{"formula": "bare m-HfO2(001) surface", "case": "surface Hf atom (bonded to 5 O and H; 0.8 Å below the adsorbate-free surface's top heavy atom; one of 2 alike) beside reacted trisilylamine (split into H8NSi3 (on Hf and O) and H (on Hf)), θ = 0.95 nm⁻²", "xc": "HSE06 ΔSCF on r2SCAN+rVV10 geometries", "remark": "its lab check passed, but had no case like this; the surface is metastable, as it has a lower form; its calibration, in a metal, may not carry over; other products may be lower; less sure for a transition metal in a compound", "core-level Hf 4f7/2 binding energy (from the vacuum level of the adsorbate-free surface, calibrated to one measured line) [eV]": 22.13}